{"compound": "V_O near the interfaces of SiO2 on polar-terminated Al0.25Ga0.75N", "system": "3.0 Å into the amorphous SiO2 from interface 1, the metal face, (0001), of Al0.25Ga0.75N against SiO2, total charge 0, reaction: Si-Si + H2 → Si-H + H-Si", "method": "r2SCAN meta-GGA", "remark": "one path at one site in one model; only H's modes are counted, with one too many at the saddle; not checked against measurements", "zero-point correction to the forward barrier (with hydrogen) [eV]": -0.086, "zero-point correction to the forward barrier (with deuterium) [eV]": -0.061, "zero-point correction to the reverse barrier (with hydrogen) [eV]": -0.108, "zero-point correction to the reverse barrier (with deuterium) [eV]": -0.076, "zero-point correction to the reaction energy (with hydrogen) [eV]": 0.022, "zero-point correction to the reaction energy (with deuterium) [eV]": 0.016}
{"compound": "threefold-coordinated Si atom bonded to one Ge, one O and one Si near the interface of SiO2 with Si0.5Ge0.5(001) pseudomorphically strained to Si", "system": "0.7 Å into the Si0.5Ge0.5 from interface 2, total charge -1, reaction: Si-H → H in one of that atom's back bonds", "method": "r2SCAN meta-GGA", "remark": "one path at one site in one model; a carrier stays in the bands, so the reacting atoms have another charge; only H's modes are counted, with one too many at the saddle; the same calculation in HSE06 missed its lab check", "zero-point correction to the forward barrier (with hydrogen) [eV]": -0.053, "zero-point correction to the forward barrier (with deuterium) [eV]": -0.037, "zero-point correction to the reverse barrier (with hydrogen) [eV]": -0.013, "zero-point correction to the reverse barrier (with deuterium) [eV]": -0.009, "zero-point correction to the reaction energy (with hydrogen) [eV]": -0.040, "zero-point correction to the reaction energy (with deuterium) [eV]": -0.029}